Calculated properties

compound & case & method & remark & result \\
\hline
W(CO)$_6$ on the dehydroxylated, siloxane-bridged α-quartz SiO$_2$(0001) surface & adsorbed without dissociation, 0.70/nm² & HSE06-D3//r²SCAN+rVV10 & not checked against measurements & adsorption energy (negative if bound) -0.48 eV \\
C$_2$H$_2$(ads) on β-Si$_3$N$_4$(0001), surface termination 6.0 NH$_2$/nm² + 6.0 NH/nm² & adsorbed without dissociation, 0.67/nm² & r²SCAN+rVV10 & not checked against measurements & adsorption energy (negative if bound) -0.26 eV \\
NO adsorbed on Co/Si-terminated CoSi2(110) & - & rev-vdW-DF2 & this method missed its lab check & adsorption energy (negative if bound) -2.17 eV; formation energy (against NH3(g), H2O(g) and H2(g)) 2.05 eV \\
TaF5 adsorbed on bare W(110) & coverage 0.88 per nm², intact & vdW-DF2 & the same calculation in r2SCAN+rVV10 missed its lab check; counts from the monomer, though the vapour can be largely dimers; at best metastable, as a reacted form is lower in r2SCAN+rVV10 & adsorption energy (negative if bound) -1.24 eV \\
SiF$_2$(CH$_3$)$_2$ on the (0001) surface of ruthenium & - & rev-vdW-DF2 & this method missed its lab check & adsorption energy (negative if bound) -0.40 eV; formation energy (against CH4(g), SiH4(g), HF(g) and H2(g)) -2.72 eV \\
Br$_2$ adsorbed on OH-terminated amorphous HfO$_2$ (6.7 OH nm⁻²) & adsorbed without dissociation, 0.84/nm² & rev-vdW-DF2//r²SCAN+rVV10 & not checked against measurements; one small patch, and a learned potential made the glass & adsorption energy (negative if bound) -0.74 eV \\
OH adsorbed on bare α-Al2O3(0001) & coverage 0.73 per nm², intact & r²SCAN+rVV10 & not checked against measurements & adsorption energy (negative if bound) -2.11 eV \\
MoCl$_4$ adsorbed on NH-precovered Mo(110) with 10.7 NH per nm² & 1.12 nm² surface supercell & optB88-vdW//rev-vdW-DF2 & the same calculation in rev-vdW-DF2 missed its lab check on clean surfaces; the layer rearranges into a higher form than its reference, and a lower one may exist; an adsorbed state may be short-lived & adsorption energy (negative if bound) -2.40 eV \\
TaF$_5$ adsorbate on a clean RuAl(110) substrate & adsorbed without dissociation, 1.00/nm² & rev-vdW-DF2 & the same calculation in r2SCAN+rVV10 missed its lab check; counts from the monomer, though the vapour can be largely dimers & adsorption energy (negative if bound) -1.35 eV \\
octafluorocyclobutane adsorbed on bare Si0.5Ge0.5(100), with buckled dimers (p(2×2)) & adsorbed without dissociation, 0.82/nm² & HSE06-D3//r²SCAN+rVV10 & the same calculation in r2SCAN+rVV10 missed its lab check; one random arrangement of the alloy & adsorption energy (negative if bound) -0.35 eV \\
HfCp(NMe2)3 adsorbed on Si(100)-(2×1), with one F on each dimer atom & adsorbed without dissociation, 0.85/nm² & RPBE-D3//r²SCAN+rVV10 & not checked against measurements; partly dissociated, with a bond stretched by over 18%; at best metastable, as a reacted form is lower in r2SCAN+rVV10 & adsorption energy (negative if bound) -0.75 eV \\
2,2,6,6-tetramethyl-3,5-heptanedione (enol) adsorbed on bare Cu(111) & adsorbed without dissociation, 0.67/nm² & rev-vdW-DF2 & the same calculation in r2SCAN+rVV10 missed its lab check & adsorption energy (negative if bound) -0.74 eV \\
SiH$_3$(NiPr$_2$) adsorption complex on clean Co(0001) & adsorbed without dissociation, 1.19/nm² & vdW-DF2 & the same calculation in r2SCAN+rVV10 missed its lab check; at best metastable, as a reacted form is lower in r2SCAN+rVV10 & adsorption energy (negative if bound) -0.55 eV \\
IrF$_4$ on the (111) surface of iridium & - & RPBE//rev-vdW-DF2 & the same calculation in rev-vdW-DF2 missed its lab check & adsorption energy (negative if bound) -1.31 eV; formation energy (against Ir(s), HF(g) and H2(g)) 3.05 eV \\
AlCl3 adsorbed on bare monoclinic ZrO2(-111) & coverage 0.75 per nm², intact & RPBE-D3//r²SCAN+rVV10 & not checked against measurements; counts from the monomer, though the vapour can be largely dimers; at best metastable, as a reacted form is lower in r2SCAN+rVV10 & adsorption energy (negative if bound) -2.88 eV \\
MoF$_5$ adsorbed on the F-precovered (9.7 nm⁻²), Si-terminated (112) surface of tetragonal MoSi$_2$ & 1.24 nm² surface supercell & optB88-vdW//rev-vdW-DF2 & the same calculation in rev-vdW-DF2 missed its lab check on clean surfaces; the surface itself rearranges; the layer rearranges into a higher form than its reference, and a lower one may exist; an adsorbed state may be short-lived; it may split as it lands; may include a further rebuilding of the surface & adsorption energy (negative if bound) -0.89 eV; change in adsorption energy from the clean surface (positive if weaker) 1.99 eV \\